We ran r²SCAN on rock salt Ga0.75Sc0.25N whose anion sites are 12.5% O and whose cation sites are 4.17% vacant, the vacancies compensating the O (zero pressure, one Ga34Sc12N42O6 SQS) (remark: the same calculation in r2SCAN+rVV10 missed its lab check) and found that its ΔE relative to wurtzite is 437.2 meV per formula unit.

We ran LAK on r²SCAN geometries on an O atom (bonded to 1 In and 2 Ga; 3.11 Å from the defect) at interstitial H (charge -1; as a hydroxyl; nearest metals Ga at 2.4 Å, Ga at 2.4 Å, Ga at 2.4 Å, Ga at 2.5 Å and Ga at 2.8 Å) in amorphous indium gallium zinc oxide with an atomic ratio of In:Ga:Zn = 1:4:1 (remark: such values missed their lab check; a learned potential made the glass; it may ionize in a larger cell; metals trap two of the electrons, and in HSE06 such forms are almost never as stable as charge +1) and found that its nuclear quadrupole coupling constant C_Q of ¹⁷O is 5.07 MHz.

When gaseous InH3(PMe3) (name: trihydrido(trimethylphosphine)indium) is calculated with CCSD(T)//ωB97X-D3(BJ) (remark: not checked against measurements), the vertical ionization energy is 9.27 eV and the adiabatic ionization energy (cation is a weakly bound complex of fragments) is 6.89 eV.

When the gas-phase dissociative electron attachment e⁻ + InCpCl2 → InCl2 + Cp⁻ is calculated with B2GP-PLYP-D3(BJ)//ωB97X-D3(BJ) (remark: not checked against measurements), the thermochemical threshold at 0 K is 0.47 eV.

When a parallel bilayer of CdI2-type CaCl2 on InSe in AbbA CaB stacking (sites lettered from the bottom, anions in capitals, strained to a common lattice) is calculated with optB86b-vdW (remark: not checked against measurements), the electrostatic potential jump from the vacuum below to the vacuum above is 56.4 mV, the wavenumber of the rigid-layer shear mode is 19.0 cm-1 and the LB mode frequency (rigid-layer approximation) is 31.7 cm-1.

When N in place of one Mo atom in the top plane of the Mo(110) surface (N relaxes off the site) is calculated with RPBE on rescaled rev-vdW-DF2 geometries (remark: the same calculation in rev-vdW-DF2 missed its lab check on pure metals; metastable, as the impurity lies lower away from the site), the substitution energy of N for Mo (N referenced to gas-phase NH3 minus 3/2 H2, Mo to solid Mo) is 0.79 eV and the segregation energy ΔE_seg referenced to a like site 4.4 Å beneath the surface (negative values favour this site) is -1.89 eV.

We ran HSE06 on Ag_Si in α-quartz silicon(IV) oxide in P3221 (charge 0, spin 1/2, about C2 symmetry, nucleus: O with 1 Si at 1.61 Å and 1 Ag at 1.89 Å, 2.83 Å from the atom with the most spin, mean of 2 alike) (remark: HSE06, which gave the structure, may spread the hole too far) and found that its isotropic part of the ¹⁷O hyperfine tensor is -13.0 MHz, its axial component of the ¹⁷O hyperfine tensor, (A∥ − A_iso)/2 is 9.98 MHz, its oxygen-17 quadrupole coupling constant (QCC) is -8.00 MHz, its asymmetry parameter η is 0.59, its spin density integrated over the atom's Voronoi cell is -0.044 electrons and its l = 0 projected spin population in the atom's PAW sphere is 0.001 electrons.

When Zr vacancy in Zr3Al in Pm-3m is calculated with RPBE + dilute-defect thermodynamics with r²SCAN vibrations (remark: the same calculation in r2SCAN missed its lab check on diffusion in compounds), the base-10 logarithm of the equilibrium number of defects per lattice site at 400 °C in the stoichiometric compound is -14.0, the log10 of the equilibrium defect concentration per lattice site at 400 °C with 0.2 at.% excess Al is -13.4 and the log10 of the equilibrium defect concentration per lattice site at 400 °C with 0.2 at.% excess Zr is -14.6.

When an O atom (neighbours Ga at 1.82 Å (which has 4 O), Ga at 1.85 Å (4 O), In at 2.17 Å (5 O)) in amorphous indium gallium zinc oxide with an atomic ratio of In:Ga:Zn = 3:1:2 (pristine, quenched model 5) is calculated with r²SCAN ΔSCF (remark: not checked against measurements; a learned potential made the glass), the O 1s core-level binding energy shift relative to the O average in the defect-free film is 0.86 eV.

We ran ωB97M-V//ωB97X-D3(BJ) on the gas-phase dissociation RhCp(CO)(NMe3)⁻ → Rh(CO)(NMe3) + Cp⁻ (remark: not checked against measurements) and found that its E_diss at 0 K is 1.32 eV.

When inward diffusion of C at the Al/Rh-terminated RhAl(110) surface (1.3 C atoms/nm², from its most stable site on the surface to that up to 2.15 Å deep) is calculated with rev-vdW-DF2 + harmonic transition-state theory (remark: not checked against measurements; a lower route may have been missed), the log₁₀(k/s⁻¹) at 200 °C is 2.0, the log₁₀(k/s⁻¹) at 300 °C is 3.9 and the log₁₀(k/s⁻¹) at 400 °C is 5.2.

When N_O in monoclinic gallium sesquioxide (O site in a shell of 4 Ga, mean radius 2.01 Å, charge states 0 and -1 with net moments of 1 μB and 0 μB respectively, the 0 state being metastable) is calculated with r²SCAN (remark: from an extrapolated curve; such values missed their lab check), the relaxation energy in charge state 0, from the equilibrium geometry of charge state -1 is 0.96 eV and the Huang-Rhys parameter for charge state 0, from the relaxed geometry of charge state -1 is 28.